Q: What does HSE06 on r2SCAN+rVV10 geometries give for polar orthorhombic (Pca21) ZrO2 with Al on 12.5% of the cation sites and compensating vacancies on 3.12% of the O sites (clamped to the polar phase's (111) plane at +2% biaxial strain, in its own lowest orientation, one quasi-random Zr28Al4O62 cell) (remark: not checked against measurements; the polar phase is strongly distorted; the best-oriented polar phase is strongly distorted)?
A: The relative energy with respect to the ferroelectric Pca2_1 film is 0.0 meV per formula unit.